AlZnSbTe [R3m, #160], lithium atom occupying a zinc lattice site by DD-RSH-CAM => (0/1-) charge transition level above the VBM 0.05 eV, (0/1-) charge transition level below the CBM 2.23 eV
alpha-quartz SiO2 [P3_221, #154], hafnium atom occupying a silicon lattice site complexed with a carbon atom occupying an oxygen lattice site by r2SCAN meta-GGA (remark: C_O–Hf_Si(+1) may not be converged; the host may rearrange around C_O–Hf_Si(+1)) => (1+/0) charge transition level above the VBM 2.08 eV
beta-VAgO3 [Cm, #8], carbon atom occupying an oxygen lattice site, 2a (0.43, 0, 0.85) by HSE06 hybrid DFT => (4+/3+) charge transition level above the VBM 0.20 eV, (4+/3+) charge transition level below the CBM 2.65 eV
LaCuS2 [P21/c], Mg on La's site by HSE06 hybrid DFT => (1+/1-) charge transition level above the VBM 0.29 eV, (1+/1-) charge transition level below the CBM 1.90 eV